DFT (r2SCAN) predicts that monoclinic La3Ti20N30 (101) (space group P2/m) has a surface energy γ of 1.03 J/m2.

DFT (r2SCAN) predicts that Co2VGa (space group Fm-3m) (elements: metals) has a minimum site-exchange energy of two unlike atoms of 1.39 eV.

DFT (r2SCAN) predicts that SrTiO3 (space group Ima2) has a formation enthalpy of -3.45 eV per atom. As measured, SrTiO3 (Pm-3m) has a formation enthalpy of -400.9 kcal/mol (298 K).

DFT (r2SCAN) gives CaNi48Rh15 (space group P-6m2) a magnetization M of 0.82 μ_B/atom.